{"formula": "Sr4HgPb2", "sg": "R-3m", "case": "Ge substituting for Pb, 1 in 8", "xc": "r²SCAN", "substitution energy [eV]": 0.30}